Computed values

Task: estimate the r2SCAN meta-GGA result for monoclinic Ti2MgCa3O8 [P21/c].
Answer: average volume per atom 13.9 Å3/atom

Task: estimate the the study of doping limits (r2SCAN+rVV10, against HSE06's band edges) result for HgAl2TeSe3 [P1].
Answer: p-type doping limit above the VBM 0.75 eV, n-type doping limit (E_CBM − EF) 0.24 eV and minimum of the electron and hole doping limits 0.24 eV

Q: What does r2SCAN+rVV10 give for cubic La27CsAs26 [Pm-3m]?
A: The average volume per atom is 26.1 Å3/atom.

Q: What does r2SCAN meta-GGA give for tetragonal Nd4TeSe5 [I-4]?
A: The shear modulus is 31 GPa and the E is 79 GPa.

Q: What does r2SCAN+rVV10 give for hexagonal Ba7SiO13B3Br [P63mc]?
A: The compression modulus is 76 GPa.

Task: estimate the r2SCAN meta-GGA result for rhombohedral TaCsF6 [R-3m].
Answer: density ρ 4.62 g/cc, formation energy ΔEcp relative to the most competing phases 29 meV per atom and cohesive energy (E_coh) 5.25 eV/atom

Task: estimate the HSE06 with spin-orbit coupling result for Bi2Al4O9 [Pbam].
Answer: difference between the direct and fundamental band gaps (HSE06+SOC) 0.00 eV and spin–orbit lowering of the HSE06 gap Eg 0.17 eV

Q: What does r2SCAN meta-GGA give for hexagonal WC(11-20)?
A: The surface energy γ is 4.04 J/m^2.
In the lab, WC (P-6m2) shows a mean surface energy of 2.8 J/m².

Task: estimate the r2SCAN+rVV10 result for a neutral Bi vacancy in SrSn2Bi [R-3m].
Answer: total magnetic moment change ΔM upon vacancy formation 0.00 Bohr magnetons

Q: What does r2SCAN meta-GGA give for rhombohedral Pd6Ba9O2(10-14) [R3]?
A: The surface energy γ is 0.51 J/m^2.

Task: estimate the r2SCAN meta-GGA result for rhombohedral GaIn2ScO6 [R3].
Answer: density ρ 6.30 g/cc, formation energy ΔEcp relative to the most competing phases 51 meV per atom and cohesive energy (E_coh) 5.23 eV/atom

Task: estimate the r2SCAN meta-GGA result for tetragonal AlIn3As4(101) [I-42m].
Answer: surface energy γ 0.85 J/m^2

Task: estimate the r2SCAN meta-GGA result for Ho14Si3As13 [P-6m2].
Answer: density ρ 7.96 g/cc, formation energy ΔEcp relative to the most competing phases 26 meV per atom and DOS at EF 0.11 per eV per atom

Task: estimate the BEEF-vdW, on RPBE's structures result for rhombohedral Pt3Te2(0001) [R-3m] (slab: large).
Answer: adsorption energy ΔE_H calculated with the BEEF-vdW functional 0.18 eV, ΔE_OOH* (BEEF-vdW) 3.85 eV and hydrogen adsorption energy minus OOH adsorption energy calculated with the BEEF-vdW functional -3.67 eV

Q: What does r2SCAN meta-GGA give for cubic Ta10Mg6C15 [Im-3m] (remark: the magnetic order is undecided)?
A: The maximum local magnetic moment is 0.02 Bohr magnetons, the spontaneous magnetization is 0.03 T and the unsigned degree of spin polarisation at EF is 5 %.

Task: estimate the r2SCAN meta-GGA result for tetragonal Ta3Ge [P4/nmm].
Answer: density ρ 14.68 g/cc, cohesive energy (E_coh) 7.04 eV/atom and DOS at EF 0.831 per eV per atom
In the lab, Ta3Ge (Fe3P type, I-4) shows a density of 14.83 g/cm³ (X-ray density, X-ray powder diffraction).

Q: What does r2SCAN meta-GGA give for the (10-12) surface of CaMgZnAs2 [P3m1]?
A: The surface energy γ is 0.74 J/m^2.

Task: estimate the HSE06 hybrid DFT result for orthorhombic KGeBr3 [Pnma].
Answer: calculated bandgap energy 1.68 eV

Q: What does HSE06 hybrid DFT give for B2SeS [P21/m]?
A: The calculated smallest direct band-gap energy Eg,dir is 3.48 eV, the calculated Eg (with SOC) is 3.41 eV, the density ρ is 3.17 g/cc and the formation energy ΔEcp relative to the most competing phases is 29 meV per atom.

Q: What does band alignment in G0W0 (on r2SCAN's bands) give for tetragonal LiCsO(001) [P4/nmm]?
A: The E_vac − E_VBM (G0W0, lowest-energy surface) is 2.55 eV and the electron affinity χ at the G_0W_0 level is -1.30 eV.

Task: estimate the HSE06 hybrid DFT result for AlSi2S [R-3m].
Answer: calculated smallest direct band-gap energy Eg,dir 1.83 eV, density ρ 2.14 g/cc and formation energy ΔEcp relative to the most competing phases 11 meV per atom

Q: What does HSE06 hybrid DFT give for hexagonal AlMgAg3SiO6 [P-6c2]?
A: The calculated smallest direct band-gap energy Eg,dir is 2.59 eV.

Q: What does r2SCAN meta-GGA give for orthorhombic Ir5Nb3 [Fmm2]?
A: The formation enthalpy is -0.64 eV/atom.

Q: What does r2SCAN meta-GGA give for monoclinic LuSiO2N [C2/c]?
A: The magnetic moment per atom is 0.00 μB/atom.